DFT results

Crystal, Case, Functional, Remark, Stable charge state at the VBM of GaN [e], Thermodynamically stable charge state at EF = E_CBM in GaN [e]
"Si dangling bond (backed by three N) with the Si replaced by As, near the interface of Si3N4 on the polar faces of GaN", "interface 2, GaN (000-1) (N face)/amorphous Si3N4, d = 5.1 Å into the Si3N4", r²SCAN, one site in one model; shallow levels aren't counted, 0.00, -1
an N vacancy with added H near the interface of Al2O3 on GaN(0001), "0.9 Å into the GaN from interface 2, the N face, (000-1), of GaN against Al2O3", HSE, one site in one model; shallow levels aren't counted; the passivant doesn't stay bonded at the defect, 4, 0.00